Simulation summary

- OH-terminated amorphous SiO2 (4.1 OH nm⁻²), reaction O-H* + Zr(NMe2)4 → O-Zr(NMe2)3* + HNMe2 (Zr(NMe2)4 = tetrakis(dimethylamido)zirconium) at a full inhibitor layer of (dimethylamino)trimethylsilane (bound by SiMe3(NMe2) + H* → SiC3H9* + C2H7N; 2.8 per nm²), 1.45 nm² surface unit cell: ωB97M-V//r2SCAN+rVV10 (remark: not checked against measurements; one patch of a glass that a learned potential made; the slab has a lower form) transition-state energy referenced to the reactants at infinite separation 0.63 eV, activation barrier relative to the adsorbed state 1.51 eV, reaction energy from the separated reactants to the adsorbed products -0.46 eV, E(separated products) − E(separated reactants) -0.08 eV
- clean W(110), reaction Zr(NMe2)4 → C8H23N4Zr* + H* (by C-H scission; Zr(NMe2)4 = tetrakis(dimethylamido)zirconium) at a full inhibitor layer of acetic acid (bound by AcOH → C2H3O2* + ½ H2; 7.4 per nm²), 1.48 nm² surface unit cell: optB88-vdW//r2SCAN+rVV10 (remark: not checked against measurements; the inhibitors move aside, over an unknown barrier) transition-state energy referenced to the reactants at infinite separation 2.03 eV, activation barrier relative to the adsorbed state 2.82 eV, ΔETS = ETS(with inhibitor) − ETS(without inhibitor), best site on each surface 5.12 eV, reaction energy from the separated reactants to the adsorbed products 0.83 eV
- clean Ru(0001), reaction Hf(MeCp)2Me(OMe) → Hf(MeCp)2(OMe)* + Me* (Hf(MeCp)2Me(OMe) = methoxo(methyl)bis(methylcyclopentadienyl)hafnium) at a full inhibitor layer of 3-hexyne (bound by hexyne → C6H9* + ½ H2; 3.2 per nm²), less one molecule per cell,, 1.57 nm² surface unit cell: optB88-vdW//r2SCAN+rVV10 (remark: not checked against measurements; an unconfirmed saddle) transition-state energy referenced to the reactants at infinite separation 0.97 eV, activation barrier relative to the adsorbed state 1.78 eV, ΔETS = ETS(with inhibitor) − ETS(without inhibitor), best site on each surface 2.28 eV
- amorphous Si3N4 with 4.3 NH2 and 4.3 NH per nm², reaction N-H* + HfCl4 → N-HfCl3* + HCl at a full inhibitor layer of hexafluoroacetylacetone (enol) (bound by Hhfac + NH2* → C5HO2F6* + NH3; 1.7 per nm²), 1.16 nm² cell: r2SCAN+rVV10 (remark: not checked against measurements; its edge-sharing tetrahedra may be unusually reactive; one patch of a glass that a learned potential made; the slab has a lower form) transition-state energy referenced to the reactants at infinite separation 0.83 eV, activation barrier relative to the adsorbed state 1.73 eV, ΔETS = ETS(with inhibitor) − ETS(without inhibitor), best site on each surface 2.12 eV, reaction energy from the separated reactants to the adsorbed products 0.52 eV, E(separated products) − E(separated reactants) 0.17 eV
- OH-terminated amorphous Al2O3 (7.2 OH nm⁻²), reaction [C8H17S]* + MoO2Cl2 → Cl* + [C8H17S]MoO2Cl at a full inhibitor layer of 1-octanethiol (bound by OctSH + OH* → C8H17S* + H2O; 4.5 per nm²), 1.11 nm² surface unit cell: rev-vdW-DF2//r2SCAN+rVV10 (remark: not checked against measurements; one patch of a glass that a learned potential made; the slab has a lower form; the top may be a constrained point on the way into the layer) transition-state energy referenced to the reactants at infinite separation 0.00 eV
- HfO2 (amorphous, bare surface), reaction [C6H7N]* + MoCl5 → [C6H7N]·MoCl5 at a full inhibitor layer of aniline (bound by aniline → C6H6N* + H*; 1.7 per nm²), 1.19 nm² surface unit cell: optB88-vdW//r2SCAN+rVV10 (remark: not checked against measurements; one patch of a glass that a learned potential made) transition-state energy referenced to the reactants at infinite separation -0.88 eV, activation barrier relative to the adsorbed state 1.61 eV, E(separated products) − E(separated reactants) 1.05 eV
- TiN(111) with a full monolayer of O at the next-layer N lattice sites and 1/3 ML H bonded to O, reaction O-H* + MoO2Cl2 → O-MoOCl2(OH)* at a full inhibitor layer of trimethoxy(propyl)silane (bound by Si(nPr)(OMe)3 + H* → SiC5H13O2* + CH4O; 1.8 per nm²), 1.62 nm² surface unit cell: r2SCAN+rVV10 (remark: not checked against measurements; from a constrained structure, not a true saddle) transition-state energy referenced to the reactants at infinite separation -1.11 eV, ΔETS = ETS(with inhibitor) − ETS(without inhibitor), best site on each surface -0.36 eV
- bare Cu(111), reaction HfCl4 → HfCl3* + Cl* at a full inhibitor layer of ethanol (bound by EtOH → C2H5O* + ½ H2; 4.7 per nm²), less one molecule per cell,, 1.48 nm² cell: rev-vdW-DF2//r2SCAN+rVV10 (remark: not checked against measurements; the inhibitors move aside, over an unknown barrier) transition-state energy referenced to the reactants at infinite separation -1.71 eV, ΔETS = ETS(with inhibitor) − ETS(without inhibitor), best site on each surface -1.07 eV, reaction energy from the separated reactants to the adsorbed products -1.78 eV
- amorphous Ta2O5 with 4.7 OH per nm², reaction O-H* + HfCl4 → O-HfCl3* + HCl at a full inhibitor layer of trimethoxy(propyl)silane (bound by Si(nPr)(OMe)3 + H* → SiC5H13O2* + CH4O; 1.6 per nm²), less one molecule per cell,, 1.27 nm² cell: rev-vdW-DF2//r2SCAN+rVV10 (remark: not checked against measurements; one patch of a glass that a learned potential made; the slab has a lower form) transition-state energy referenced to the reactants at infinite separation -0.97 eV, activation barrier relative to the adsorbed state 0.56 eV, ΔETS = ETS(with inhibitor) − ETS(without inhibitor), best site on each surface 0.16 eV, E(separated products) − E(separated reactants) -1.39 eV